DFT results

Task: estimate the r2SCAN+rVV10 result for Cu2 S4 Si1 Zn1 in No. 121.
Answer: net magnetic moment μ 0.00 μB per atom